Compound; Space group; System; Theory; Remark; Defect formation energy with EF halfway between the VBM and CBM [eV]
SrGa2As2; P2/m; sulfur replacing arsenic, 2n site at (0.24, 0.5, 0.02), growth conditions most favorable to the defect; r2SCAN with HSE06 band edges; further charges may be stable; 1.73
antifluorite beryllium carbide; -; nitrogen replacing carbon, Δμ at the growth limit of lowest defect ΔHf; r2SCAN with HSE06 band edges; -; 1.15